First-principles data

Task: estimate the r²SCAN result for ScTiFe4 [F-43m, No. 216].
Answer: ω_p 3.58 eV, square root of the mean-square Fermi velocity 4.05 ×10⁵ m/s, ρ·λ 17.6 ×10⁻¹⁶ Ω m² and current spin polarisation P 37 %

Task: estimate the r²SCAN result for Sc3RuRh2Al3 [P-62m, No. 189].
Answer: absolute value of the nuclear quadrupole coupling constant of ruthenium 97.1 MHz, max. NQR freq. (Ru) 29.1 MHz, EFG tensor eigenvalue V_zz for Rh 8.54 ×10²¹ V/m², η_Q(Rh) 0.00, EFG tensor eigenvalue V_zz for Al -1.46 ×10²¹ V/m² and η_Q(Al) 0.59